Calculated properties

| Compound | Symmetry | Functional | Surface energy [J/m²] |
|---|---|---|---|
| (310)-oriented Ni₃AuN surface | No. 221 | GGA-PBEsol | 1.91 |